Computed values

Pd2AgAu3 (space group P4/mmm) by r2SCAN meta-GGA → bare Drude plasma energy 6.64 eV, lowest of the three principal unscreened plasma energies 5.99 eV, lowest plasmon frequency 22.18 eV, quasi-static Q_LSPR (−ε1/ε2) at 633 nm 0.57, solar absorptance αs (opaque) 33 %, visible transmittance T_vis at a film thickness of 10 nm 31 %
Cu3SiSr (space group P4/nmm) by r2SCAN meta-GGA → bare Drude plasma energy 5.29 eV, lowest of the three principal unscreened plasma energies 4.72 eV, lowest plasmon frequency 12.00 eV, quasi-static Q_LSPR (−ε1/ε2) at 633 nm 0.40, solar absorptance αs (opaque) 39 %, visible transmittance T_vis at a film thickness of 10 nm 32 %
LaNiPdSnSb (space group P4/nmm) by r2SCAN meta-GGA → bare Drude plasma energy 4.39 eV, lowest of the three principal unscreened plasma energies 3.85 eV, lowest plasmon frequency 14.30 eV, solar absorptance αs (opaque) 47 %, visible transmittance T_vis at a film thickness of 10 nm 34 %, width of the energy range where the principal components of Re ε differ in sign 0.00 eV
CoFeLaP2 (space group I-4m2) by r2SCAN meta-GGA → bare Drude plasma energy 3.78 eV, lowest of the three principal unscreened plasma energies 3.66 eV, lowest plasmon frequency 16.40 eV, solar absorptance αs (opaque) 46 %, visible transmittance T_vis at a film thickness of 10 nm 24 %, width of the energy range where the principal components of Re ε differ in sign 0.00 eV
AlIn4Sr2Zn3 (space group P-4m2) by r2SCAN meta-GGA → bare Drude plasma energy 5.12 eV, lowest of the three principal unscreened plasma energies 3.87 eV, lowest plasmon frequency 11.37 eV, quasi-static Q_LSPR (−ε1/ε2) at 633 nm 0.16, solar absorptance αs (opaque) 40 %, visible transmittance T_vis at a film thickness of 10 nm 20 %
AlMnPd2 (space group P4/mmm) by r2SCAN meta-GGA → bare Drude plasma energy 5.79 eV, lowest of the three principal unscreened plasma energies 3.93 eV, quasi-static Q_LSPR (−ε1/ε2) at 633 nm 0.11, solar absorptance αs (opaque) 37 %, visible transmittance T_vis at a film thickness of 10 nm 32 %, width of the energy range where the principal components of Re ε differ in sign 0.00 eV
As2Pd7Zr (space group I4/mmm) by r2SCAN meta-GGA → bare Drude plasma energy 3.72 eV, lowest of the three principal unscreened plasma energies 3.00 eV, solar absorptance αs (opaque) 45 %, visible transmittance T_vis at a film thickness of 10 nm 18 %, width of the energy range where the principal components of Re ε differ in sign 0.00 eV, average imaginary part of the interband relative permittivity (800–2500 nm) 21
GaIr2LaSn (space group P4/nmm) by r2SCAN meta-GGA → bare Drude plasma energy 3.71 eV, lowest of the three principal unscreened plasma energies 3.09 eV, lowest plasmon frequency 14.03 eV, solar absorptance αs (opaque) 45 %, visible transmittance T_vis at a film thickness of 10 nm 24 %, width of the energy range where the principal components of Re ε differ in sign 0.00 eV
AgAu5Pd6 (space group Cmmm) by r2SCAN meta-GGA → bare Drude plasma energy 5.61 eV, lowest of the three principal unscreened plasma energies 5.51 eV, quasi-static Q_LSPR (−ε1/ε2) at 633 nm 0.60, solar absorptance αs (opaque) 34 %, visible transmittance T_vis at a film thickness of 10 nm 30 %, width of the energy range where the principal components of Re ε differ in sign 0.00 eV
EuS2Tl (space group R-3m) by r2SCAN+rVV10 → bare Drude plasma energy 1.14 eV, lowest of the three principal unscreened plasma energies 0.62 eV, lowest plasmon frequency 1.22 eV, above-plasmon transparency window width 0.00 eV, solar absorptance αs (opaque) 74 %, visible transmittance T_vis at a film thickness of 10 nm 85 %
Ag5Pd (space group Immm) by r2SCAN meta-GGA → bare Drude plasma energy 7.61 eV, lowest of the three principal unscreened plasma energies 7.32 eV, quasi-static Q_LSPR (−ε1/ε2) at 633 nm 1.1, solar absorptance αs (opaque) 24 %, visible transmittance T_vis at a film thickness of 10 nm 42 %, width of the energy range where the principal components of Re ε differ in sign 0.00 eV
C3NS4Sc8 (space group R-3m) by r2SCAN meta-GGA → bare Drude plasma energy 3.18 eV, lowest of the three principal unscreened plasma energies 2.90 eV, lowest plasmon frequency 1.02 eV, above-plasmon transparency window width 0.48 eV, solar absorptance αs (opaque) 66 %, visible transmittance T_vis at a film thickness of 10 nm 42 %
C2Ca2I (space group P-1) by r2SCAN meta-GGA → bare Drude plasma energy 1.87 eV, lowest of the three principal unscreened plasma energies 0.81 eV, lowest plasmon frequency 1.52 eV, above-plasmon transparency window width 0.00 eV, solar absorptance αs (opaque) 76 %, visible transmittance T_vis at a film thickness of 10 nm 85 %
Y5Au2Bi (space group I4/mcm) by r2SCAN meta-GGA → bare Drude plasma energy 2.07 eV, lowest of the three principal unscreened plasma energies 1.89 eV, lowest plasmon frequency 13.04 eV, quasi-static Q_LSPR (−ε1/ε2) at 633 nm 0.17, solar absorptance αs (opaque) 48 %, visible transmittance T_vis at a film thickness of 10 nm 41 %
Ag4Pd3 (space group Immm) by r2SCAN meta-GGA → bare Drude plasma energy 6.22 eV, lowest of the three principal unscreened plasma energies 5.31 eV, quasi-static Q_LSPR (−ε1/ε2) at 633 nm 0.47, solar absorptance αs (opaque) 35 %, visible transmittance T_vis at a film thickness of 10 nm 33 %, width of the energy range where the principal components of Re ε differ in sign 0.00 eV
CrRuIr2 (space group P4/mmm) by r2SCAN meta-GGA → bare Drude plasma energy 7.08 eV, lowest of the three principal unscreened plasma energies 6.99 eV, solar absorptance αs (opaque) 31 %, visible transmittance T_vis at a film thickness of 10 nm 8 %, width of the energy range where the principal components of Re ε differ in sign 0.00 eV, average imaginary part of the interband relative permittivity (800–2500 nm) 48